[r2SCAN] defect complex of an oxygen vacancy and an added sulfur atom near the a-Al2O3/a-InGaZnO4 heterointerface, 2.4 Å into the amorphous InGaZnO4 from interface 1 (remark: one site in one model; a nearby site is lower; a lower state of another sort isn't counted; a lower structure may be missing; not checked against measurements): binding energy (positive if bound) relative to a free S atom (Fermi level at the CBM of amorphous InGaZnO4) = 4.47 eV
[HISS] an O vacancy with added S near the interface of amorphous SiO2 on amorphous InGaZnO4, 0.8 Å into the amorphous InGaZnO4 from interface 1 (remark: one site in one model; a lower structure may be missing; includes a wider rearrangement of the stack; an unsure charge correction; not checked against measurements): binding energy (positive if bound) relative to a free S atom (Fermi level at the VBM of amorphous InGaZnO4) = 6.40 eV, binding energy (positive if bound) relative to a free S atom (Fermi level at mid-gap of amorphous InGaZnO4) = 2.84 eV